Computed values

transition-state theory on ωB97M-V//r2SCAN+rVV10 run on methylated a-SiO2 representing SiOCH, with surface densities of 2.8 nm⁻² for Si-CH3 and 1.4 nm⁻² for OH, reaction O-H* + BuCCH → O-(BuCCH·H)* (BuCCH = 1-hexyne), 10 Pa gas pressure, 1.45 nm² cell (remark: r2SCAN+rVV10 missed its lab check on sticking probabilities; one patch of a glass that a learned potential made; the slab may have a lower form) finished: log10(r_net / s⁻¹) per site at 150 °C, competing reactions neglected = -17.9, log10(r_net / s⁻¹) per site at 250 °C, competing reactions neglected = -14.7, log10(r_net / s⁻¹) per site at 350 °C, competing reactions neglected = -12.5, log10(r_net / s⁻¹) per site at 450 °C, competing reactions neglected = -10.9
transition-state theory on HSE06-D3(BJ)//r2SCAN+rVV10 run on amorphous HfO2 surface with an OH density of 6.7 nm⁻², reaction O-H* + MoCl5 → O-MoCl4* + HCl at a full inhibitor layer of aniline (bound by aniline + OH* → C6H6N* + H2O; 4.2 per nm²), 10 Pa gas pressure, 1.19 nm² cell (remark: not checked against measurements; one patch of a glass that a learned potential made; the adsorbed precursor is ionized, so this holds only at about one per cell; with estimated vibrations) finished: log10(r_net / s⁻¹) per site at 250 °C, competing reactions neglected = -15.3, log10(r_net / s⁻¹) per site at 400 °C, competing reactions neglected = -12.3, log10(r_net / s⁻¹) per site at 550 °C, competing reactions neglected = -10.4
transition-state theory on r2SCAN+rVV10 run on amorphous Al2O3 surface with an OH density of 7.2 nm⁻², reaction O-H* + Ru(tmm)(CO)3 → O-Ru(CO)3(tmm·H)* (Ru(tmm)(CO)3 = tricarbonyl(trimethylenemethane)ruthenium) at a full inhibitor layer of bis(dimethylamino)dimethylsilane (bound by SiMe2(NMe2)2 + H* → SiC4H12N* + C2H7N; 1.8 per nm²), 10 Pa gas pressure, 1.11 nm² cell (remark: not checked against measurements; an unconfirmed saddle; one patch of a glass that a learned potential made; the product can fall back, so it assumes a further step that takes 1 s; the slab has a lower form; with estimated vibrations) finished: log10(r_net / s⁻¹) per site at 150 °C, competing reactions neglected = -22.4, log10(r_net / s⁻¹) per site at 250 °C, competing reactions neglected = -20.8, log10(r_net / s⁻¹) per site at 350 °C, competing reactions neglected = -19.7
transition-state theory on r2SCAN+rVV10 run on clean (110) surface of molybdenum, reaction MoCp2H2 → C10H11Mo* + H* (by C-H scission; MoCp2H2 = bis(cyclopentadienyl)dihydridomolybdenum) at a full inhibitor layer of acetic acid (bound by AcOH → C2H3O* + O* + ½ H2; 3.9 per nm²), less one molecule per cell,, 10 Pa gas pressure, 1.54 nm² cell (remark: not checked against measurements; a spectator ligand has slipped on or left its metal; no path to this product was searched; the inhibitors move aside, over an unknown barrier; with estimated vibrations) finished: log10(r_net / s⁻¹) per site at 150 °C, competing reactions neglected = -5.5, log10(r_net / s⁻¹) per site at 250 °C, competing reactions neglected = -3.1, log10(r_net / s⁻¹) per site at 350 °C, competing reactions neglected = -2.8
transition-state theory on rev-vdW-DF2//r2SCAN+rVV10 run on wurtzite-phase ZnO(0001) hydroxylated to a coverage of 5.6 bridge-bonded OH per nm², reaction OH* + BuSH → SBu* + H2O (BuSH = butanethiol), 10 Pa gas pressure, 1.08 nm² cell (remark: this method missed its lab check on sticking probabilities; an upper limit; includes a rearrangement of the surface; no saddle was found; the polar slab has an unscreened field; with estimated vibrations) finished: log10(r_net / s⁻¹) per site at 150 °C, competing reactions neglected = 4.4, log10(r_net / s⁻¹) per site at 250 °C, competing reactions neglected = 4.4, log10(r_net / s⁻¹) per site at 350 °C, competing reactions neglected = 4.3, log10(r_net / s⁻¹) per site at 450 °C, competing reactions neglected = 4.3
transition-state theory on rev-vdW-DF2//r2SCAN+rVV10 run on β-Si3N4(0001) with 6.0 OH and 6.0 NH per nm², reaction O-[C3H9Si]* + Ru(EtCp)2 → O-Ru(EtCp)* + [C3H9Si]EtCp (Ru(EtCp)2 = bis(ethylcyclopentadienyl)ruthenium) at a full inhibitor layer of (dimethylamino)trimethylsilane (bound by SiMe3(NMe2) + H* → SiC3H9* + C2H7N; 2.0 per nm²), 1.50 nm² cell, gas at 10 Pa (remark: not checked against measurements; from a constrained structure, not a true saddle; the final products' energy is unknown; the slab has a lower form; with estimated vibrations) finished: log10(r_net / s⁻¹) per site at 150 °C, competing reactions neglected = -58.6, log10(r_net / s⁻¹) per site at 250 °C, competing reactions neglected = -47.6, log10(r_net / s⁻¹) per site at 350 °C, competing reactions neglected = -40.2
transition-state theory on optB88-vdW//r2SCAN+rVV10 run on clean (0001) surface of ruthenium, reaction [C2H3O2]* + Hf(MeCp)2Me(OMe) → Me* + [C2H3O2]Hf(MeCp)2(OMe)* (Hf(MeCp)2Me(OMe) = methoxo(methyl)bis(methylcyclopentadienyl)hafnium) at a full inhibitor layer of acetic acid (bound by AcOH → C2H3O2* + ½ H2; 7.6 per nm²), less one molecule per cell,, 10 Pa gas pressure, 1.57 nm² cell (remark: not checked against measurements; a higher saddle may lie on the way; an unconfirmed saddle; with estimated vibrations) finished: log10(r_net / s⁻¹) per site at 150 °C, competing reactions neglected = -23.5, log10(r_net / s⁻¹) per site at 250 °C, competing reactions neglected = -19.9, log10(r_net / s⁻¹) per site at 350 °C, competing reactions neglected = -17.4
transition-state theory on rev-vdW-DF2//r2SCAN+rVV10 run on bare TiN(100), reaction MeSO3H → O3SMe* + H* (by O-H scission, with the H going to the surface's N; MeSO3H = methanesulfonic acid), 1.16 nm² cell, gas at 10 Pa (remark: this method missed its lab check on sticking probabilities; its electronic state is in doubt; no saddle was found; the product can fall back, so it assumes a further step that takes 1 s) finished: log10(r_net / s⁻¹) per site at 150 °C, competing reactions neglected = 4.4, log10(r_net / s⁻¹) per site at 250 °C, competing reactions neglected = 4.4, log10(r_net / s⁻¹) per site at 350 °C, competing reactions neglected = 2.9, log10(r_net / s⁻¹) per site at 450 °C, competing reactions neglected = 0.6
transition-state theory on rev-vdW-DF2//r2SCAN+rVV10 run on clean (110) surface of tungsten, reaction HfCl4 → HfCl3* + Cl* at a full inhibitor layer of trimethylamine (bound by NMe3 → C3H8N* + ½ H2; 3.4 per nm²), less one molecule per cell,, 10 Pa gas pressure, 1.48 nm² cell (remark: not checked against measurements; the inhibitors move aside, over an unknown barrier; the product can fall back, so it assumes a further step that takes 1 s; with estimated vibrations) finished: log10(r_net / s⁻¹) per site at 150 °C, competing reactions neglected = 2.5, log10(r_net / s⁻¹) per site at 250 °C, competing reactions neglected = -0.6, log10(r_net / s⁻¹) per site at 350 °C, competing reactions neglected = -2.8
transition-state theory on HSE06-D3(BJ)//r2SCAN+rVV10 run on amorphous TiO2 with 4.1 OH per nm², reaction O-H* + MoCl5 → O-MoCl4* + HCl at a full inhibitor layer of butylphosphonic acid (bound by BuPO3H2 + OH* → PC4H10O3* + H2O; 3.4 per nm²), 1.46 nm² cell, gas at 10 Pa (remark: not checked against measurements; from a constrained structure, not a true saddle; one patch of a glass that a learned potential made; the final products' energy is unknown; with estimated vibrations) finished: log10(r_net / s⁻¹) per site at 250 °C, competing reactions neglected = -19.8, log10(r_net / s⁻¹) per site at 400 °C, competing reactions neglected = -15.7, log10(r_net / s⁻¹) per site at 550 °C, competing reactions neglected = -13.1
transition-state theory on rev-vdW-DF2//r2SCAN+rVV10 run on silicon (100) surface, 2×1 dimer reconstruction, with one hydrogen atom on each dimer atom, reaction SiH2I2 → SiH2I* + I* (opening one of the surface's Si-Si bonds), 10 Pa gas pressure, 1.18 nm² cell (remark: this method missed its lab check on sticking probabilities; with estimated vibrations) finished: log10(r_net / s⁻¹) per site at 150 °C, competing reactions neglected = -16.8, log10(r_net / s⁻¹) per site at 250 °C, competing reactions neglected = -13.6, log10(r_net / s⁻¹) per site at 350 °C, competing reactions neglected = -11.4, log10(r_net / s⁻¹) per site at 450 °C, competing reactions neglected = -10.9
transition-state theory on r2SCAN+rVV10 run on amorphous WO3 slab with a surface OH density of 4.1 per nm², modeling the native oxide on tungsten, reaction O-[C5H13O2Si]* + Ru(EtCp)2 → O-Ru(EtCp)* + [C5H13O2Si]EtCp (Ru(EtCp)2 = bis(ethylcyclopentadienyl)ruthenium) at a full inhibitor layer of trimethoxy(propyl)silane (bound by Si(nPr)(OMe)3 + H* → SiC5H13O2* + CH4O; 2.0 per nm²), less one molecule per cell,, 10 Pa gas pressure, 1.46 nm² cell (remark: not checked against measurements; from a constrained structure, not a true saddle; one patch of a glass that a learned potential made; the final products' energy is unknown; with estimated vibrations) finished: log10(r_net / s⁻¹) per site at 150 °C, competing reactions neglected = -53.2, log10(r_net / s⁻¹) per site at 250 °C, competing reactions neglected = -43.3, log10(r_net / s⁻¹) per site at 350 °C, competing reactions neglected = -36.5